| crystal | space group | case | functional | result |
|---|---|---|---|---|
| CCl3F3Ge | C2/m | +3% uniaxial strain along [100] | GW (G0W0@r²SCAN) | calculated E_gap 8.8 eV |
| Sr2Ca2SiGe | Imma | +3% (001) biaxial strain | DFT-PBEsol | mean atomic volume 32 Å³ per atom |
| AlGa3TeSeS2 | P1 | P1-type order, 0% pairs of dissimilar atoms | r²SCAN+D3(BJ) | formation enthalpy -0.7 eV/atom |
| YAuSnS3 | Cmcm | -0.75% biaxial strain in the (001) plane | PET-MAD-S 1.6+D3(BJ) (machine-learned potential) | elastic strain energy 0.763 meV per atom; average in-plane normal stress (+ tensile, − compressive) -0.704 GPa |